Calculations on SnIn4Sb in No. 99 with MACE-MPA-0 (machine-learned potential) yield a heat of formation of 0.03 eV atom⁻¹.
With DFT-HSE06, we obtain for AlGa4N4Sb in No. 44 a heat of formation of -0.28 eV atom⁻¹.
Calculations on Ca2AuZn6 in P-3m1 with optB88-vdW yield a heat of formation of -0.35 eV atom⁻¹.
With LDA+SOC, we obtain for CdAu2I4 in No. 121 a heat of formation of -0.41 eV atom⁻¹.
Calculations on MoVSi4C6 in No. 156 with DFT-r2SCAN yield a heat of formation of -0.04 eV atom⁻¹.
Calculations on Zn2Sn2Se3Te in No. 8 with r2SCAN+rVV10 yield a heat of formation of -0.47 eV atom⁻¹.
With DFT-r2SCAN, we obtain for CsBaSb in P4/nmm a heat of formation of -0.97 eV atom⁻¹.
Calculations on ScB3N4 in Pm with r2SCAN+SOC (remark: doubtful: it includes the strain energy of another functional's geometry) yield a heat of formation of -1.08 eV atom⁻¹.
Calculations on InAlGa3PAs4 in Cm with DFT-HSE06 yield a heat of formation of -0.47 eV atom⁻¹.
With DFT-PBEsol, we obtain for InRuZr2 in No. 123 a heat of formation of -0.44 eV atom⁻¹.
Calculations on SnGeBi2Se5 in No. 160 with r2SCAN+rVV10 yield a heat of formation of -0.35 eV atom⁻¹.
With SCAN+rVV10, we obtain for Bi3S3Se2 in No. 139 (remark: doubtful: it includes the strain energy of another functional's geometry) a heat of formation of 0.01 eV atom⁻¹.
With DFT-r2SCAN, we obtain for Zr3Rh2In3 in P-62m a heat of formation of -0.70 eV atom⁻¹.
Calculations on GaAlZnSe3Te in No. 1 with SevenNet-l3i5 (machine-learned potential) yield a heat of formation of -0.66 eV atom⁻¹.
With DFT-PBEsol, we obtain for SnSi4GeC4 in No. 8 a heat of formation of 0.18 eV atom⁻¹.
Calculations on PbSn5O8 in No. 2 with DFT-r2SCAN (remark: doubtful: it includes the strain energy of another functional's geometry) yield a heat of formation of -1.40 eV atom⁻¹.